DFT results

Calculations on Heusler Rh$_2$CuSn (No. 225) with HSE06 (remark: not checked against measurements) yield an areal ballistic conductance for transport normal to the (001) plane of 0.597 ×10¹⁵ S/m², an areal ballistic conductance for transport normal to the (110) plane of 0.556 ×10¹⁵ S/m², an areal ballistic conductance for transport normal to the (111) plane of 0.573 ×10¹⁵ S/m² and an orientation-averaged ballistic conductance per unit area of 0.574 ×10¹⁵ S/m².

With one-shot HSE06 on r2SCAN+rVV10 orbitals and geometries, we obtain for a free-standing (110) film of 4 cation layers cut from rutile (P42/mnm) SnO2 (at +2% biaxial strain, bare) (remark: not checked against measurements; the k-mesh can miss a band edge) a mean IE of the two faces of 8.59 eV.

With HSE06 ΔSCF on r2SCAN geometries, we obtain for a Mg atom occupying a Hf lattice site adjacent to H in an interstitial position (Mg$_\text{Hf}$–H$_\text{i}$) in baddeleyite-type hafnium oxide (charge -1, atom: O with 1 H at 0.99 Å, 2 Hf at 2.13 to 2.23 Å and 1 Mg at 2.25 Å, 1.0 Å from the defect) (remark: such values missed their lab check) an O 1s XPS chemical shift vs. the equivalent site in the defect-free crystal of 1.30 eV and an O 1s core-level binding energy shift relative to the average over O sites in the perfect crystal of 1.04 eV.

With HSE06-D3(BJ)//r2SCAN+rVV10, we obtain for the reaction Zr* + 4 F* + CO(g) → Zr vacancy + ZrF4(CO)(g) at a top Zr atom (originally bonded to 6 F) on β-ZrF4(-111) (1.80 nm² cell) (remark: not checked against measurements) an overall ΔE per removed atom of 2.12 eV.